First-principles data

| Formula | Case | Method | Remark | Ta 4f7/2 core-level binding energy relative to E_F (calibrated against one experimental peak) [eV] | ΔBE(Ta 4f7/2) vs. the substrate peak [eV] | Initial-state term of ΔE_B(Ta 4f7/2) relative to the substrate line [eV] | Final-state contribution to the Ta 4f7/2 core-level shift relative to the substrate peak [eV] |
|---|---|---|---|---|---|---|---|
| bare Ta(110) | surface Ta atom (bonded to 10 Ta, and to Cl of the adsorbate; level with the adsorbate-free surface's top heavy atom) beside reacted ClF3 (split into Cl (on Ta) and 3 × F (on Ta)), coverage 0.81 per nm² | r²SCAN ΔSCF on r²SCAN+rVV10 geometries | its lab check passed, but had no case like this; other products may be lower | 22.10 | 0.53 | 0.62 | -0.09 |